DFT results

crystal & space group & system & method & remark & result & experimental value \\
\hline
rhombohedral Sc$_5$InYN$_7$ & R3m & - & PET-OMat-S+D3(BJ) (machine-learned potential) & - & frequency of the lowest Γ-point optical mode (negative values denote imaginary frequencies) 76.04 cm-1; κ$_l$,avg (300 K) 11.63 W/m-K; lattice thermal conductivity perpendicular to the c axis at 300 K 12.96 W/m-K; c-axis phonon thermal conductivity κ$_{ph}$ at T = 300 K 8.989 W/m-K; isotopically pure lattice thermal conductivity κ$_{pure}$ at 300 K, averaged over x, y and z 11.64 W/m-K & - \\
γ-TiCu & P4/nmm & +2.4% biaxial strain in the (100) plane & PET-OMAD-S (machine-learned potential) & - & frequency of the lowest Γ-point optical mode (negative values denote imaginary frequencies) 171.3 cm-1 & - \\
monoclinic Ag$_4$ZrTe$_3$S & Cm & - & HSE06 hybrid DFT & - & frequency of the lowest Γ-point optical mode (negative values denote imaginary frequencies) 33.62 cm-1 & - \\
rhombohedral In$_6$AlP$_4$As$_3$ & R3m & - & r2SCAN meta-GGA & - & frequency of the lowest Γ-point optical mode (negative values denote imaginary frequencies) 29.17 cm-1 & - \\
rhombohedral MgSe & R3m & - & r2SCAN meta-GGA & - & frequency of the lowest Γ-point optical mode (negative values denote imaginary frequencies) 52.81 cm-1; relative permittivity ε$_r$ (electronic contribution, averaged over directions) 4.237; long-wavelength index of refraction (isotropic average) 2.058; birefringence (n$_e$ − n$_o$) 0.015 & MgSe (phase not stated): refractive index = 2.42 (at 589 nm); MgSe (rock salt, Fm-3m): electronic permittivity = 5.9 \\
In4NP3 & Amm2 & - & GFN1-xTB (tight binding) & - & frequency of the lowest Γ-point optical mode (negative values denote imaginary frequencies) 39.87 cm-1 & - \\
rhombohedral Mg$_2$STe & R3m & - & GGA-PBEsol & - & frequency of the lowest Γ-point optical mode (negative values denote imaginary frequencies) 26.44 cm-1 & - \\
tetragonal Pd$_5$Cd & P4/mmm & - & PET-OMat-S (machine-learned potential) & - & frequency of the lowest Γ-point optical mode (negative values denote imaginary frequencies) 69.67 cm-1 & - \\
tetragonal YScCu & P4/nmm & - & GGA-PBEsol & - & frequency of the lowest Γ-point optical mode (negative values denote imaginary frequencies) 82.54 cm-1 & - \\
In5P4Sb & R3m & - & GGA-PBEsol & - & frequency of the lowest Γ-point optical mode (negative values denote imaginary frequencies) 28.18 cm-1; lattice thermal conductivity perpendicular to the c axis at 300 K 13.89 W/m-K & - \\
trigonal Mg$_2$CdHgTe$_4$ & P3m1 & - & SevenNet-0+D3(BJ) (machine-learned potential) & - & frequency of the lowest Γ-point optical mode (negative values denote imaginary frequencies) 18.33 cm-1 & - \\
tetragonal HfNi$_6$Al & P4/mmm & - & GGA-PBEsol & - & frequency of the lowest Γ-point optical mode (negative values denote imaginary frequencies) 129.5 cm-1; phonon contribution to the basal-plane electrical resistivity at 300 K 17.68 μΩ-cm; phonon-limited resistivity along the c axis at 300 K 21.23 μΩ-cm; λ$_{ep}$ 0.116; mean free path of electrons at 300 K 13.95 nm & - \\
triclinic C$_5$H$_3$ClN$_2$O$_2$ & P1 & - & rVV10 & - & frequency of the lowest Γ-point optical mode (negative values denote imaginary frequencies) 62.97 cm-1 & - \\
tetragonal Zr$_2$Si$_2$TeSe & P4mm & biaxial ε$_∥$ = -2%, (110) plane & GGA-PBEsol & - & frequency of the lowest Γ-point optical mode (negative values denote imaginary frequencies) 97.38 cm-1 & - \\
monoclinic KMgCuS$_2$ & P2/c & external pressure of 3 GPa & r2SCAN meta-GGA & - & frequency of the lowest Γ-point optical mode (negative values denote imaginary frequencies) 14.46 cm-1 & - \\
stibnite Sb$_2$S$_3$ & - & biaxial ε$_∥$ = +3%, (001) plane & PET-OMat-S+D3(BJ) (machine-learned potential) & - & frequency of the lowest Γ-point optical mode (negative values denote imaginary frequencies) 15.87 cm-1 & - \\
tetragonal V$_2$Mn & I4/mmm & biaxial ε$_∥$ = -1.5%, (110) plane & HSE06 hybrid DFT & - & frequency of the lowest Γ-point optical mode (negative values denote imaginary frequencies) 244.3 cm-1 & - \\
rhombohedral Pb$_4$SSe$_2$Te & R3m & - & r2SCAN meta-GGA & - & frequency of the lowest Γ-point optical mode (negative values denote imaginary frequencies) 17.25 cm-1 & - \\
β-MoGe$_2$ & - & - & WC & - & frequency of the lowest Γ-point optical mode (negative values denote imaginary frequencies) 190.0 cm-1 & - \\
monoclinic TaP$_2$ & C2/m & - & PET-OMAD-S (machine-learned potential) & - & frequency of the lowest Γ-point optical mode (negative values denote imaginary frequencies) 131.9 cm-1 & - \\
rhombohedral MnCo$_2$Al$_4$ & R-3m & - & r2SCAN meta-GGA & not the ground state & frequency of the lowest Γ-point optical mode (negative values denote imaginary frequencies) 150.1 cm-1 & - \\
B3PAsSb & P3m1 & -2.25% biaxial strain in the (0001) plane & GGA-PBEsol & - & frequency of the lowest Γ-point optical mode (negative values denote imaginary frequencies) 101.9 cm-1; κ$_l$,avg (300 K) 235.9 W/m-K; lattice thermal conductivity perpendicular to the c axis at 300 K 293.0 W/m-K; c-axis phonon thermal conductivity κ$_{ph}$ at T = 300 K 121.7 W/m-K; isotopically pure lattice thermal conductivity κ$_{pure}$ at 300 K, averaged over x, y and z 279.0 W/m-K & - \\
tetragonal KCaAs & P4/nmm & - & PET-MAD-S 1.6 (machine-learned potential) & - & frequency of the lowest Γ-point optical mode (negative values denote imaginary frequencies) 51.84 cm-1 & - \\
monoclinic Pt$_2$Cu$_3$ & C2/m & - & EAM (force field) & - & frequency of the lowest Γ-point optical mode (negative values denote imaginary frequencies) 99.07 cm-1 & - \\
rhombohedral Y$_3$Ag$_4$InO$_8$ & R-3m & - & GGA-PBEsol & - & frequency of the lowest Γ-point optical mode (negative values denote imaginary frequencies) 14.18 cm-1; relative permittivity ε$_r$ (electronic contribution, averaged over directions) 5.303; long-wavelength index of refraction (isotropic average) 2.303 & - \\
rhombohedral PbMgSe$_2$ & R3m & - & rVV10 & - & frequency of the lowest Γ-point optical mode (negative values denote imaginary frequencies) 33.76 cm-1 & - \\
Cu2ZnGeTe4 & I-42m & -1.5% uniaxial strain along [110] & GGA-PBEsol & - & frequency of the lowest Γ-point optical mode (negative values denote imaginary frequencies) 50.87 cm-1 & - \\
tetragonal MgBe$_2$ZnS$_4$ & P-42m & - & r2SCAN meta-GGA & - & frequency of the lowest Γ-point optical mode (negative values denote imaginary frequencies) 120.2 cm-1 & - \\
cubic Ni$_3$Sb & Pm-3m & - & PET-OMat-S (machine-learned potential) & - & frequency of the lowest Γ-point optical mode (negative values denote imaginary frequencies) 140.8 cm-1 & - \\
Ag2Sn3 & P-3m1 & on the lattice of Ag2In3 & MACE-MPA-0 (machine-learned potential) & - & frequency of the lowest Γ-point optical mode (negative values denote imaginary frequencies) 27.98 cm-1 & - \\
tetragonal AgAuSn$_2$ & P4/mmm & - & PET-OMat-S (machine-learned potential) & - & frequency of the lowest Γ-point optical mode (negative values denote imaginary frequencies) 30.40 cm-1 & - \\
In5GaAs2Sb4 & C2 & - & GGA-PBEsol & - & frequency of the lowest Γ-point optical mode (negative values denote imaginary frequencies) 39.23 cm-1 & - \\